We ran WC on N<sub>O</sub> (site 3 of 6) in La<sub>3</sub>YO<sub>6</sub> [P3m1] (substitution level 1/18) (remark: doubtful: it includes the strain energy of another functional's geometry) and found that its substitutional energy is 5.08 eV.
When As substituting for S (next to 3 W) in MoWS4 [P-6m2] (1 in 16) is calculated with DFT-PBE (remark: doubtful: it includes the strain energy of another functional's geometry), the substitutional energy is 2.31 eV.
We ran DFT-PBE on C substituting for N in In3NPAs [P3m1] (1 in 4) and found that its substitutional energy is 1.64 eV.
When Bi<sub>Ti</sub> in tetragonal PbTiO<sub>3</sub> [P4mm] (substitution level 1/6) is calculated with PET-OMat-S+D3(BJ) (machine-learned potential), the substitutional energy is 7.02 eV.